unsupported 6-cation-layer (010) slab cleaved from ferroelectric o-HfO2 (Pca21), 2×1 surface supercell, polar axis c, bare, 1 Ti on the Hf sublattice per 53 Å² cell, dopants in the middle layers by r²SCAN+rVV10 (remark: not checked against measurements) -> mean change on doping in the bond vectors of cation layer 1, counted from the face with the higher vacuum level before doping 0.04 Å, mean change on doping in the bond vectors of cation layer 2, counted from the face with the higher vacuum level before doping 0.09 Å, mean change on doping in the bond vectors of cation layer 3, counted from the face with the higher vacuum level before doping 0.18 Å, mean change on doping in the bond vectors of cation layer 4, counted from the face with the higher vacuum level before doping 0.16 Å, mean change on doping in the bond vectors of cation layer 5, counted from the face with the higher vacuum level before doping 0.06 Å, mean change on doping in the bond vectors of cation layer 6, counted from the face with the higher vacuum level before doping 0.02 Å
monoclinic ZrO2 (space group P21/c), Au dopant on a Zr site, charge state -3 by r²SCAN (remark: such values missed their lab check) -> ΔE_B(O 1s) w.r.t. perfect bulk (initial-state approx., 1 atom, 2.0 Å from defect center) -0.16 eV, ΔE_B(O 1s) w.r.t. perfect bulk (initial-state approx., 1 atom, 2.2 Å from defect center) -0.25 eV, ΔE_B(O 1s) w.r.t. perfect bulk (initial-state approx., 1 atom, 2.4 Å from defect center) -0.95 eV, ΔE_B(O 1s) w.r.t. perfect bulk (initial-state approx., 1 atom, 2.5 Å from defect center) -0.97 eV, initial-state contribution to the O 1s XPS binding-energy shift from the pristine crystal, averaged over 2 atoms 2.8 Å from the defect centre -1.00 eV, ΔE_B(O 1s) w.r.t. perfect bulk (initial-state approx., 1 atom, 3.0 Å from defect center) -1.14 eV
wurtzite GaN, complex of a Mn dopant on a Ga site and an As dopant on a N site, charge -1, spin 5/2, about C3v symmetry, nucleus: Mn with 3 N at 2.05 Å and 1 As at 2.35 Å, part of the defect and with the most spin by HSE06 -> spin-up minus spin-down electron count in the atom's Voronoi cell 4.467 electrons, net s-electron spin within the atom's projector augmented-wave sphere 0.031 electrons, PAW-sphere p spin population of the atom 0.070 electrons, integrated d spin density inside the atomic PAW sphere 4.211 electrons
Co (space group Fm-3m), substrate-free layer, 4 nm thick, parallel to the (111) plane, 20 atomic layers thick, [10-1] transport at 300 K, states projected onto atom-centered spheres by PBEsol (remark: a lower magnetic state may have been missed) -> layer-resolved ballistic conductance fraction (layer 1 from the top) 4.7 %, layer-resolved ballistic conductance fraction (layer 2 from the top) 4.1 %, layer-resolved ballistic conductance fraction (layer 3 from the top) 5.3 %, layer-resolved ballistic conductance fraction (layer 4 from the top) 4.9 %, layer-resolved ballistic conductance fraction (layer 5 from the top) 5.3 %, layer-resolved ballistic conductance fraction (layer 6 from the top) 5.0 %
ordered Hf0.5Zr0.5O2 (space group Pc), complex of a N dopant on an O site and a F dopant on an O site, polar orthorhombic phase, Hf and Zr in alternate (001) planes, charge -1, spin 1/2, on the O site with 1 Hf and 2 Zr at a mean 2.11 Å and the O site with 2 Hf and 2 Zr at a mean 2.19 Å, about C1 symmetry, nucleus: Hf with 7 O at 2.05 to 2.26 Å, 3.24 Å from the atom with the most spin by HSE06 (remark: hardly checked against measurements for such a metal; the isotropic part lacks core polarization) -> Hf-177 isotropic HFCC -8.06 MHz, ¹⁷⁷Hf anisotropic hyperfine parameter b (A∥ = a + 2b) 2.73 MHz
reaction AlCpCl* → Al(Cp)* + Cl* on Al-terminated NiAl(100) by harmonic transition-state theory on r²SCAN+rVV10//rev-vdW-DF2 (remark: the same calculation in rev-vdW-DF2 missed its lab check on barriers; an adsorbate's ring lies on the surface, and has nearly left its metal) -> log10 k_f(200 °C) in s⁻¹ 8.5, log10 k_f(300 °C) in s⁻¹ 9.3, log10 k_f(400 °C) in s⁻¹ 9.8, log10(k_rev/s⁻¹) at 300 °C, per site at unit coverages 8.0
V-doped 2H-MoTe2 (P63/mmc) with 3.12% of Mo sites substituted (4.1×10²⁰ cm⁻³), layered bulk crystal, periodic neutral dopants, pristine r2SCAN+rVV10 cell, no SOC by LAK on r²SCAN+rVV10 geometries (remark: the same calculation in HSE06 missed its lab check) -> optical effective mass of the undoped host at the same hole concentration in the rigid-band approximation 1.14 m₀, unscreened ħω_p (undoped host, rigid bands, same hole concentration) 0.700 eV
a-In–Ga–Zn–O with cation ratio In:Ga:Zn = 1:4:1, Ga atom (bonded to 4 O; 2.98 Å from the defect) at an O vacancy (charge +2; the missing O was bonded to 3 Ga; nearest metals Ga at 1.6 Å, Ga at 2.3 Å, Ga at 3.0 Å, Ga at 3.2 Å and Ga at 3.3 Å) by HSE06 on r²SCAN geometries (remark: such values missed their lab check; a learned potential made the glass; includes a lasting rearrangement of the glass) -> ⁷¹Ga quadrupole coupling C_Q (eQV_zz/h) 25.9 MHz
pristine copper (111) substrate, C atom (bonded to 3 H and O; one of 4 alike) of intact adsorbed Si(OMe)4, 1.14 nm⁻² coverage by RPBE ΔSCF on r²SCAN+rVV10 geometries (remark: its lab check passed, but had no case like this; the hole is probably overscreened in this small cell) -> C 1s core-level binding energy relative to E_F (calibrated against one experimental peak) 286.95 eV
amorphous In-Ga-Zn oxide (In:Ga:Zn = 3:1:1), Ga atom (bonded to 4 O; to 5 O without the defect; 2.44 Å from the defect) at interstitial H (charge -1; as H on metal; nearest metals In at 1.7 Å, Ga at 2.4 Å, Ga at 2.9 Å, In at 2.9 Å and In at 3.2 Å) by LAK on r²SCAN geometries (remark: such values missed their lab check; a learned potential made the glass; usually not the lowest form at this charge) -> ⁷¹Ga quadrupole coupling C_Q (eQV_zz/h) 29.2 MHz
interstitial H in amorphous In-Sn-Zn oxide (In:Sn:Zn = 3:1:2), 145-atom sample no. 5 by HISS (remark: a learned potential made the glass; not checked against measurements) -> charge transition level ε(+1/-1) below the CBM using the lowest-energy site of each charge state (-1 state restricted to the hydride) -1.02 eV, E_C − ε(+1/-1) with each charge state at its lowest-energy site -0.70 eV
amorphous In-Ga-Zn oxide (In:Ga:Zn = 2:1:3), Zn atom (bonded to 4 O; to 5 O without the defect; 3.71 Å from the defect) at an O vacancy with one H 3.7 Å away (charge +1; as H on metal; the missing O was bonded to 3 In and 2 Zn; the metals nearest to the vacant site are Zn at 2.2 Å, In at 2.2 Å, In at 2.3 Å, In at 2.5 Å and Zn at 2.5 Å) by LAK on r²SCAN geometries (remark: such values missed their lab check; a learned potential made the glass; the sign means little, as η is near 1) -> ⁶⁷Zn C_Q -35.0 MHz
N on O's site near the interface of amorphous Al2O3 on amorphous In3GaZn2O8, 0.2 Å into the amorphous Al2O3 from interface 1, at a site bonded to 3 Al by TASK (remark: one site in one model; not converged with the cell's size; the same calculation in HSE06 missed its lab check) -> effective correlation energy U_eff at charge state +1 0.23 eV
interstitial Bi in amorphous La2O3, total cell charge +3, mean over cells of the lowest-energy site by r²SCAN (remark: a learned potential made the glass) -> net Bader charge of Bi 1.73 e, total spin magnetic moment 0.0 μ_B
amorphous SiO2 with 4.1 OH per nm², band of the umbrella of CH3 bonded to N (one mode per cell) at the reacting site after the step O-H* + (O)2Hf(NEtMe)2* → (O)3Hf(NEtMe)* + HNEtMe (earlier: Hf(NEtMe)4 binds at O-H and loses NEtMe as HNEtMe, then the grafted group loses NEtMe as HNEtMe to another O-H), 1.5 nm² cell by PBEsol (remark: not checked against measurements; one small patch, and a learned potential made the glass; the product may have lower forms; rough, from few k-points) -> infrared intensity per cell, sum of the two in-plane polarizations 0.5 km/mol
reaction Sc(Me-amd)Cp2* → Sc(cyclo[CCHCHCHCH])(Me-amd)(Cp)* + H* on Al/Sc-terminated Al3Sc(111) precovered with 2.5 CH3CH(CH2)CH3 per nm², 2.03 nm² cell, Me-amd: N,N'-dimethylacetamidinate by harmonic transition-state theory on RPBE//rev-vdW-DF2 (remark: any barrier to entering the layer is left out; may be too fast, as any rise to the separated fragments isn't counted) -> decadic logarithm of the reactive sticking coefficient at 300 °C in the absence of blocking by the layer -29.0
aqueous cleavage of the Si-O bond of Si(CH3)2-O in the ring Si(CH3)2O(SiH2O)3 (a cluster model of a low-k organosilicate) by acid hydrolysis with H3O⁺, associative pathway, 3 additional explicit waters, etchant concentration 1 mol/L by ωB97M-V/SMD//B3LYP-D4 (remark: this method missed its lab check; probably too high, as the hydronium must stay beside the bond) -> electronic energy ΔE of the prereaction complex referenced to the free reactants -37.5 kJ/mol, electronic energy of TS1 (Si–O bond formation and 2 H transfers) relative to the separated reactants 37.9 kJ/mol, electronic energy ΔE_el of the second TS (H transfer with rupture of the Si–O bond) referenced to the infinitely separated reactants 30.6 kJ/mol, ΔE_elec of the product complex vs. separated reactants -22.4 kJ/mol
IrAl (space group Pm-3m), Pt migration by the vacancy mechanism, on Al's site, paired with a vacancy of Al by optB86b-vdW on r²SCAN geometries (remark: the same calculation in r2SCAN missed its lab check; may not be converged with the cell's size; an upper bound) -> Q at fixed vacancy concentration 2.72 eV
N2* on hfac-precovered Ru(0001) (1.3 hfac/nm²), 1.59 nm² cell, hfac: hexafluoroacetylacetonate by RPBE//rev-vdW-DF2 (remark: the same calculation in rev-vdW-DF2 missed its lab check on clean surfaces; the clean surface's cell may differ in width) -> adsorption energy penalty vs. the clean surface (positive = weaker binding) 0.09 eV
a-GaZnO (Ga:Zn = 1:5), Zn atom (bonded to 4 O at 1.91 to 2.02 Å), quenched structure 5, no defects by HSE06 on r²SCAN geometries (remark: such values missed their lab check; a learned potential made the glass; the sign means little, as η is near 1) -> ⁶⁷Zn C_Q -23.0 MHz
cubic Y2O3 (space group Ia-3), Bi on Y's site, charge +1, spin 1/2, on the Y site with 6 O at a mean 2.28 Å, about S6 symmetry, nucleus: Y with 6 O at 2.28 to 2.30 Å, 5.31 Å from the atom with the most spin, mean of 6 alike by DD-PBE0 on HSE06 geometries (remark: this charge is never the stable one; the isotropic part lacks core polarization) -> isotropic hyperfine constant a of yttrium-89 -0.78 MHz, ⁸⁹Y uniaxial hyperfine constant (A∥ − a_iso)/2 -0.05 MHz
shorted metal-ferroelectric-metal structure of Pca2_1 ZrO2(001) with Ti-terminated TiB2(0001) as top and bottom electrodes, thickness 8 cation planes, AlB2-structured TiB2 strained in plane to the ferroelectric, atomically sharp interfaces, monodomain, polarization with respect to the cubic fluorite phase by r²SCAN+rVV10 (remark: the same calculation in HSE06 missed its lab check; the film became distorted at an interface) -> φ_Bn at the interface where P points from the electrode into the film 0.77 eV, electron barrier Φ_e at the interface with positive bound polarization charge 0.40 eV, Φ_p (P pointing away from the interface) 3.64 eV, hole injection barrier at the electrode to which the polarization points 4.01 eV
ZrC (space group Fm-3m), Mo interstitial by r²SCAN (remark: not checked against measurements) -> dissolution energy of Mo, referenced to bulk Mo 8.32 eV
amorphous Ga2O3, Ga atom (bonded to 4 O; to 5 O without the defect; 2.63 Å from the defect) at an O vacancy holding one H (charge -1; as H on metal; the missing O was bonded to 3 Ga; nearest metals Ga at 1.4 Å, Ga at 1.5 Å, Ga at 2.6 Å, Ga at 2.8 Å and Ga at 3.4 Å) by HSE06 on r²SCAN geometries (remark: such values missed their lab check; a learned potential made the glass; the structure isn't a minimum in HSE06; metals trap two of the electrons) -> ⁷¹Ga quadrupole coupling C_Q (eQV_zz/h) 47.6 MHz
AlN (space group P63mc), ordered alloy with Y substituting for 1 of 4 Al atoms, B4 (wurtzite) lattice, electrically neutral P3m1 cell of Al3YN4, layered ordering with all-Y (0001) planes, [-12-10] shear deformation on (10-10), all other stresses held at zero by r²SCAN (remark: the cell distorts with no load, and only one orientation of that was followed; a plane has slipped, so the cell is no longer wurtzite) -> interatomic distance of the most elongated Al-N neighbor pair at 0% applied shear strain 1.977 Å, interatomic distance of the most elongated Al-N neighbor pair at 1.4% applied shear strain 1.985 Å, interatomic distance of the most elongated Al-N neighbor pair at 3.5% applied shear strain 1.996 Å, interatomic distance of the most elongated Al-N neighbor pair at 7% applied shear strain 2.014 Å, interatomic distance of the most elongated Al-N neighbor pair at 10.5% applied shear strain 2.030 Å, interatomic distance of the most elongated Al-N neighbor pair at 14% applied shear strain 2.044 Å
cubic In2O3, complex of a Ti dopant on an In site and a C dopant on an O site, charge +1, on the In site with 6 O at 2.13 to 2.23 Å, atom: Ti with 1 C at 1.94 Å and 5 O at 2.00 to 2.10 Å, part of the defect by HSE06 ΔSCF on r²SCAN geometries (remark: such values missed their lab check, which had only other elements; less sure, as charge may have moved towards the hole) -> Ti 2p core-level binding energy shift relative to substitutional Ti on the In site in charge state +1 -1.99 eV
TiO2(001) (anatase, hydroxylated, terminal OH at 4.7 nm⁻²), C atom (in C11H19O2Ti; bonded to 3 H and C; 4.4 Å above the adsorbate-free surface's top heavy atom; one of 3 alike) of the adsorbed product of the step O-Ti(C5Me5)(OMe)2* + H2O → O-Ti(C5Me5)(OH)(OMe)* + MeOH (earlier: Ti(C5Me5)(OMe)3 binds at O-H and loses OMe as MeOH), 0.78 nm⁻² coverage by HSE06 ΔSCF on r²SCAN+rVV10 geometries (remark: not checked against measurements; the real surface's full reconstruction is left out; the product may have lower forms) -> core-level C 1s binding-energy shift (relative to C bonded to 3 H and C in gaseous Ti(C5Me5)(OMe)3) 0.96 eV
TaN (space group P-6m2), S_i migration, in its stable configuration S displaces N and occupies its site, in the direction of fastest diffusion, which lies in the (001) plane by PBEsol + harmonic transition-state theory on rescaled r²SCAN geometries and vibrations (remark: not checked against measurements; the small cell strains the interstitial, raising its energy; the small cell strains the saddle, raising its energy; a lower path may have been missed; most of the impurity would be trapped at vacancies, so a measured diffusivity would be lower) -> common logarithm of the diffusion constant in m² s⁻¹ at 100 °C -66.8, common logarithm of the diffusion constant in m² s⁻¹ at 400 °C -40.1, common logarithm of the diffusion constant in m² s⁻¹ at 800 °C -27.7, diffusion activation energy Q (from the slope of the Arrhenius plot at 400 °C) 4.44 eV, common logarithm of the diffusion frequency factor D₀ in m²/s at 400 °C -6.9
amorphous InGaZnO4 surface carrying 6.9 × 10¹⁴ OH/cm², band of the O-H stretch of weakly hydrogen-bonded OH bonded to Ga (one mode per cell) at the reacting site before the step O-H* + O-AlMe2* → (O)2AlMe* + CH4 (earlier: AlMe3 monomer binds at O-H and loses Me as CH4), cell area 1.2 nm² by rev-vdW-DF2 (remark: not checked against measurements; one small patch, and a learned potential made the glass) -> per-cell infrared absorption intensity for light polarized normal to the surface 15 km/mol
4H-SiC (space group P63mc), B on C's site next to P on Si's site, 4H polytype, charge +1, spin 1/2, on the quasi-cubic site of C and the quasi-cubic site of Si, about C1 symmetry, nucleus: Si with 3 C at 1.87 to 1.90 Å and 1 B at 2.02 Å, 2.02 Å from the atom with the most spin by DD-PBE0 on HSE06 geometries (remark: the isotropic part lacks core polarization) -> isotropic part of the ²⁹Si hyperfine tensor -3.28 MHz, anisotropic ²⁹Si hyperfine constant b (A∥ = a + 2b) -14.3 MHz
Sb_4 on clean TiC(100), lowest total energy among the structures sampled, no cluster-surface reaction by r²SCAN+rVV10 (remark: this method missed its lab check) -> E_b/n relative to isolated adatoms (positive = attractive) 0.58 eV, reaction energy for cluster(N) → cluster(N−1) + isolated adatom, all adsorbed 0.74 eV, per-atom atomisation energy of the adsorbed cluster into gas-phase atoms, leaving the clean slab 3.29 eV, energy to split into supported clusters of 2 and 2 atoms 0.12 eV
a-In–Ga–Zn–O with cation ratio In:Ga:Zn = 5:1:6, O atom (bonded to 3 In and 1 Zn; 2.59 Å from the defect) at an O vacancy with one H 2.0 Å away (charge -1; as H on metal; the missing O was bonded to 1 In, 1 Ga and 1 Zn; the metals nearest to the vacant site are Zn at 1.6 Å, Ga at 1.7 Å, In at 2.3 Å, Zn at 3.4 Å and In at 3.4 Å) by HSE06 on r²SCAN geometries (remark: such values missed their lab check; a learned potential made the glass; it may ionize in a larger cell; metals trap two of the electrons, and in HSE06 such forms are almost never as stable as charge +1) -> nuclear quadrupole coupling constant C_Q of ¹⁷O -3.37 MHz